| compound | symmetry | functional | remark | ΔHf [eV atom⁻¹] |
|---|---|---|---|---|
| orthorhombic Ge1 Mo1 Ti1 | Pmm2 | WC | doubtful: it includes the strain energy of another functional's geometry | -0.45 |